Simulation summary

compound  space group  system  functional  remark  result
tetragonal (P42/nmc) ZrO2 with Cd on 6.25% of the cation sites and compensating vacancies on 3.12% of the O sites  -  stress-free, one quasi-random Zr30Cd2O62 cell  GGA-PBEsol  not checked against measurements  shortest edge of the pseudocubic cell 5.084 Å; middle edge of the pseudocubic cell 5.089 Å; longest edge of the pseudocubic cell 5.160 Å
nitrogen at the coincidence-lattice interface between Ru(0001) and the Ta-terminated (0001) face of WC-type TaN  -  one solute atom per 1.01 nm², with TaN strained 2.2% and 2.2% to fit a 16:13 surface-cell match at 13.9° rotation  r²SCAN  this method missed its lab check; an idealized interface, with no sites tried inside the TaN; the host has moments that may be an artifact; the conductor would break within itself first  Rice-Wang change in the work of separation per solute atom (negative if embrittling) (solute on the TaN fracture surface) -1.69 eV; change in the work of separation per area (solute on the TaN fracture surface) -0.27 J/m²
adsorbate-free Cu2O(111)  -  ordered monolayer of the thiol C11H24S (R-SH → RS* + H*, R = undecyl, H* on a surface anion), areal density 3.23 nm⁻², 1-molecule supercell  optB88-vdW on rev-vdW-DF2 geometries  not checked against measurements; a non-stoichiometric surface may be more stable; includes a rearrangement of the surface  reaction energy per molecule (from the uncoated surface and the gas, negative if favourable) -2.92 eV
gas-phase dissociation SiH2(OSiMe3)⁺ → SiH(OSiMe3) + H⁺  -  -  ωB97M-V//ωB97X-D3(BJ)  not checked against measurements  dissociation energy at 0 K 9.18 eV
adsorbate-free Ru(0001)  -  band of the up-and-down vibration of H bonded to three Ru (2 modes per cell) at the reacting site after the step H2 → H* + H* (H2 dissociates at a bond to H), lateral cell size 1.0 nm²  r2SCAN+rVV10  not checked against measurements; the product may have lower forms  infrared intensity (per cell, field normal to the surface) 0.7 km/mol
amorphous oxide with a metal composition of In:Ga:Zn = 3:1:1  -  O atom (bonded to 2 In and 1 Zn; 2.84 Å from the defect) at interstitial H (charge +1; as a hydroxyl; nearest metals Ga at 2.4 Å, Zn at 2.7 Å, Zn at 2.8 Å, Zn at 2.9 Å and Ga at 3.0 Å)  HSE06 on r2SCAN geometries  such values missed their lab check; a learned potential made the glass  quadrupole coupling C_Q of ¹⁷O 5.69 MHz
the reaction SiCl* + H* → HCl* + Si* on Ni(111)  -  -  r2SCAN+rVV10//rev-vdW-DF2  not checked against measurements  reaction energy (each species adsorbed separately) 1.82 eV
Rh(111) with adsorbed CH3CCH  -  -  optB88-vdW//rev-vdW-DF2  the same calculation in rev-vdW-DF2 missed its lab check on binding energies  harmonic free energy of adsorption at 10 Pa (200 °C) -1.42 eV; harmonic free energy of adsorption at 10 Pa (300 °C) -1.16 eV; harmonic free energy of adsorption at 10 Pa (400 °C) -0.90 eV
InGaZnO4  No. 10  v_In, cation-ordered structure, In site coordinated by 6 O, average distance 2.19 Å, total magnetic moment 2 μB for q = -1 and 1 μB for q = -2  r²SCAN  one charge is never the lowest (negative U)  mass-weighted displacement ΔQ between the charge states (-1/-2) 1.22 amu^½ Å; largest displacement of an atom between the charge states (-1/-2) 0.06 Å
one Mn adatom on defective free-standing monolayer 1T-PtSe2 (one Pt vacancy)  -  initial adsorption site, atom arriving from below  r2SCAN+rVV10  this method missed its lab check; the atom pulls one of the sheet's from its place  height above the sheet's mid-plane 0.25 Å
Ge(110) surface with every top-layer atom capped by a single H  -  recoil ejection of GeH from the surface, one run with GeH recoiling as a unit at an initial 8.827 eV along the outward normal, bound to the surface by 3 Ge–Ge bonds, its Ge starting 1.26 Å below the uppermost atom, 1.36 nm² supercell at 0 K  r2SCAN molecular dynamics  -  greatest force pulling the GeH back 3.53 eV/Å; rise of the GeH at the greatest force 1.27 Å; angle of its flight from the normal (as the GeH comes clear) 49 degrees; kinetic energy of its lateral motion (as the GeH comes clear) 0.37 eV; kinetic energy of its rotation and vibration (as the GeH comes clear) 0.30 eV; kinetic energy of the slab (as the GeH comes clear) 0.54 eV
B3 AlP  -  N_i, Δμ_i = 0 for all elements, relative to the elemental phases  HSE  a lower state may be missing; not checked against measurements  formation energy with Fermi level in mid gap 1.89 eV; most stable charge with Fermi level in mid gap 0.00 e; formation energy with Fermi level at valence band top (charge +2) 1.18 eV; formation energy with Fermi level at valence band top (charge +1) 1.42 eV; formation energy with Fermi level at valence band top (charge 0) 1.89 eV; formation energy with Fermi level at valence band top (charge -1) 3.49 eV